DFT results

According to DFT (r2SCAN), calcium difluoride in Fm-3m (C1 (fluorite) structure, fully relaxed tensile deformation in the [111] direction) (remark: past the first instability in r2SCAN) has a transverse strain perpendicular to the loading direction and to [1-10] at 12.5% tensile strain of -3.4 %, a transverse strain perpendicular to the loading direction and to [1-10] at 15% tensile strain of -3.9 %, a transverse strain perpendicular to the loading direction and to [1-10] at 17.5% tensile strain of -4.3 % and a transverse strain perpendicular to the loading direction and to [1-10] at 20% tensile strain of -4.7 %.